Simulation summary

Task: estimate the HSEsol result for a (110) slab of W-Fe-Al compound WFe2Al (space group P4/mmm) (8.1 Å thick film).
Answer: electronic density of states near the Fermi level (within about 0.2 eV) 0.259 states/eV per atom

Task: estimate the PBEsol result for a (010) thin film of Mn-Fe-Co compound Mn3Fe2Co (thickness ≈ 8 Å, indices referred to the ordered cell, Cr substituted for the outermost Mn) (remark: doubtful).
Answer: electronic density of states near the Fermi level (within about 0.2 eV) 1.253 states/eV per atom

Q: What does PBEsol give for the (10-10) Hf3Ti3Ge2Si surface (space group P-62m) (12.1 Å thick film)?
A: The electronic density of states near the Fermi level (within about 0.2 eV) is 0.903 states/eV per atom.

Q: What does HSEsol give for a (100) thin film of zirconium germanide (Zr2Ge) (ca. 8 Å thick, outermost germanium exchanged for silicon)?
A: The electronic density of states near the Fermi level (within about 0.2 eV) is 0.848 states/eV per atom.

Task: estimate the HSE06 result for yttrium platinum telluride (Y5PtTe4) (space group I4/mmm) (remark: doubtful).
Answer: electronic density of states near the Fermi level (within about 0.2 eV) 0.495 states/eV per atom

Task: estimate the PBEsol result for the Ta-Nb-W-Mo compound Ta2NbW2Mo4 (space group C2/m).
Answer: electronic density of states near the Fermi level (within about 0.2 eV) 0.439 states/eV per atom

Q: What does r²SCAN+SOC give for a (010) slab of La-Ga-Al compound La2GaAl5 (space group Amm2) (16.5 Å thick film) (remark: doubtful)?
A: The electronic density of states near the Fermi level (within about 0.2 eV) is 0.454 states/eV per atom.

Q: What does GAM give for a (100) slab of Ag-Cu-Al compound AgCu2Al (space group Pmmn) (12.9 Å thick film)?
A: The electronic density of states near the Fermi level (within about 0.2 eV) is 0.372 states/eV per atom.

Q: What does r²SCAN give for a two-dimensional (2D) nanosheet of nickel aluminum selenide (Ni2Al2Se5) (space group P-3m1) (1-layer) (remark: not the ground state; doubtful)?
A: The electronic density of states near the Fermi level (within about 0.2 eV) is 0.384 states/eV per atom.

Task: estimate the r²SCAN result for the Y-Zn-Al compound Y4ZnAl (space group P4/mmm).
Answer: electronic density of states near the Fermi level (within about 0.2 eV) 1.015 states/eV per atom

Task: estimate the rev-vdW-DF2 result for a (101) slab of Y-Pd-In compound Y5Pd4In (space group P4/mmm) (13.7 Å thick film).
Answer: electronic density of states near the Fermi level (within about 0.2 eV) 0.616 states/eV per atom

Q: What does LDA give for a two-dimensional (2D) nanosheet of Hf2Ti2Se5Te3 (space group Pm) (N = 2 layers)?
A: The electronic density of states near the Fermi level (within about 0.2 eV) is 0.317 states/eV per atom.

Q: What does PBEsol give for a (11-20) slab of titanium copper gallium nitride (Ti4CuGaN2) (space group P-6m2) (4.4 Å thick film)?
A: The electronic density of states near the Fermi level (within about 0.2 eV) is 0.847 states/eV per atom.

Q: What does PBEsol give for a (10-11) slab of tin bismuth phosphide (Sn4Bi2P) (space group R-3m) (3.7 Å thick film)?
A: The electronic density of states near the Fermi level (within about 0.2 eV) is 0.472 states/eV per atom.

Task: estimate the HISS result for a (010) slab of strontium aluminum germanide (Sr3Al2Ge2) (space group Immm) (4.8 Å thick film).
Answer: electronic density of states near the Fermi level (within about 0.2 eV) 0.812 states/eV per atom

Q: What does PBEsol give for a (10-10) slab of iridium nickel antimonide (IrNi2Sb6) (space group P-31m) (11.5 Å thick film)?
A: The electronic density of states near the Fermi level (within about 0.2 eV) is 0.546 states/eV per atom.

Q: What does MS-B86bl give for Mg2InN (space group P63/mmc)?
A: The electronic density of states near the Fermi level (within about 0.2 eV) is 0.265 states/eV per atom.

Task: estimate the HSE06 result for a (10-10) slab of Co-Ni-Cu compound Co2Ni2Cu (space group P-3m1) (8.5 Å thick film).
Answer: electronic density of states near the Fermi level (within about 0.2 eV) 0.244 states/eV per atom, spin polarisation near the Fermi level -9.97 % and maximum local spin moment 2.222 Bohr magnetons

Q: What does r²SCAN give for a (110) slab of V-Ni-Ga compound VNiGa (space group I4mm) (7.5 Å thick film)?
A: The electronic density of states near the Fermi level (within about 0.2 eV) is 0.894 states/eV per atom.

Q: What does LDA give for a (11-20) slab of magnesium nickel phosphide (MgNi4P2) (space group R-3m) (7.5 Å thick film)?
A: The electronic density of states near the Fermi level (within about 0.2 eV) is 0.721 states/eV per atom.

Q: What does TASK give for K2IrCl2Br4 (space group C2/m)?
A: The electronic density of states near the Fermi level (within about 0.2 eV) is 0.559 states/eV per atom, the spin polarisation near the Fermi level is -96.54 % and the maximum local spin moment is 0.645 Bohr magnetons.

Task: estimate the r²SCAN result for a (100) slab of Ta-Au compound Ta5Au (space group Cmmm) (5.1 Å thick film).
Answer: electronic density of states near the Fermi level (within about 0.2 eV) 0.956 states/eV per atom

Task: estimate the mBEEF result for a (110) slab of Ca-Mg-La-Ag compound CaMgLaAg (space group P4mm) (10.6 Å thick film).
Answer: electronic density of states near the Fermi level (within about 0.2 eV) 0.886 states/eV per atom

Task: estimate the MS1 result for a (010) thin film of zirconium oxide (Zr2O) (ca. 8 Å thick, outermost zirconium exchanged for titanium).
Answer: electronic density of states near the Fermi level (within about 0.2 eV) 0.426 states/eV per atom, spin polarisation near the Fermi level 26.58 % and maximum local spin moment 1.171 Bohr magnetons

Q: What does r²SCAN give for a (100) slab of Ti-In-Bi compound Ti5In2Bi (space group I4/mmm) (10.4 Å thick film)?
A: The electronic density of states near the Fermi level (within about 0.2 eV) is 0.949 states/eV per atom.

Q: What does HSE06 give for the (10-10) surface of BaRuV2O8 (space group P-3m1) (14.3 Å film)?
A: The electronic density of states near the Fermi level (within about 0.2 eV) is 0.175 states/eV per atom, the spin polarisation near the Fermi level is 75.64 % and the maximum local spin moment is 1.477 Bohr magnetons.

Q: What does HSE06 give for the (100) surface of TiAlN (space group I-4m2) (8.3 Å film)?
A: The electronic density of states near the Fermi level (within about 0.2 eV) is 0.354 states/eV per atom.

Task: estimate the PBEsol+U+SOC result for neodymium cobalt arsenide (NdCo2As2) (space group I4/mmm).
Answer: electronic density of states near the Fermi level (within about 0.2 eV) 1.287 states/eV per atom, maximum local spin moment 3.344 Bohr magnetons and largest magnitude of the atomic orbital moment μL 1.752 Bohr magnetons

Task: estimate the vdW-DF3-opt2 result for the (001) surface of Pt5Cu6Zn (space group Immm) (17.1 Å film).
Answer: electronic density of states near the Fermi level (within about 0.2 eV) 0.511 states/eV per atom

Q: What does PBEsol give for a (111) film of Mg3Ga (about 12 Å thick, with In for the outermost Ga) (remark: doubtful)?
A: The electronic density of states near the Fermi level (within about 0.2 eV) is 0.376 states/eV per atom.

Q: What does HSE06 give for a (100) slab of indium aluminum antimonide (In3AlSb4) (space group C2/m) (14.0 Å thick film) (remark: doubtful)?
A: The electronic density of states near the Fermi level (within about 0.2 eV) is 0.324 states/eV per atom.

Q: What does HISS give for the (100) beta-WP2 surface (7.9 Å thick film)?
A: The electronic density of states near the Fermi level (within about 0.2 eV) is 0.435 states/eV per atom.